First-principles data

PET-OMat-S (machine-learned potential) run on NaYVO4 (space group I4mm) finished: volume = 12.2 Å³ per atom
GGA-PBEsol run on Ti2VTa2C5 (space group R-3m), -0.75% biaxial strain in the (0001) plane finished: energy relative to the unstrained cell = 2.241 meV/atom, mean in-plane stress, positive in tension = -4.827 GPa
GGA-PBE run on PtNi2 (space group I4/mmm, no. 139), -0.8% uniaxial strain along [110] finished: lattice constant a = 2.673 Å, lattice constant c = 10.59 Å, density = 13.72 g/cm³, mean distance to the nearest neighbour = 2.525 Å, shortest distance from Ni to its first shell of neighbours = 2.469 Å, longest distance from Ni to its first shell of neighbours = 2.673 Å
GGA-PBEsol run on TlAlPAs (space group Cc) finished: formation energy = -0.15 eV per atom
r²SCAN run on YLu3Ni4Sb4 (space group P-43m) finished: lattice constant a = 6.252 Å, density = 9.077 g/cm³, mean distance to the nearest neighbour = 2.699 Å, shortest distance from Lu to its first shell of neighbours = 2.699 Å, longest distance from Lu to its first shell of neighbours = 2.699 Å
rev-vdW-DF2 run on MnBi2P2I2 (space group R-3m, no. 166), -1.5% biaxial strain in the (0001) plane, other dimensions held (remark: doubtful) finished: density of states within about 0.2 eV of the Fermi level = 0.193 states/eV per atom, spin polarisation near the Fermi level = -10.63 %
rigid-ion Morse (force field) run on Ba3Ti2SnO9 (space group Cmmm, no. 65), +2% biaxial strain in the (001) plane finished: energy relative to the unstrained cell = 7.631 meV/atom, mean in-plane stress, positive in tension = 4.471 GPa
PET-OMAD-S (machine-learned potential) run on Hf2Zr3C5 (space group R-3m), -1.5% uniaxial strain along [1-100], other dimensions held finished: energy relative to the unstrained cell = 3.664 meV/atom, uniaxial stress, positive in tension = -6.325 GPa
WC run on zirconium nitride (ZrN) (space group P63/mmc, no. 194), -1.6% biaxial strain in the (0001) plane finished: density of states within about 0.2 eV of the Fermi level = 0.278 states/eV per atom
PBE+rVV10L run on ordered Zr0.5Ti0.5Ge2O6 (space group C2, no. 5), +3.6% shear strain between [001] and [010] finished: calculated smallest direct gap = 3.235 eV
mBJ run on ordered CdS0.8Se0.2 (space group R3m, no. 160), at 2 GPa finished: hole mass (harmonic mean over directions) = 0.601 m_e
PBEsol+D3 run on PbSiCl6 (space group P312) (remark: doubtful) finished: mean electron effective mass = 1.57 electron masses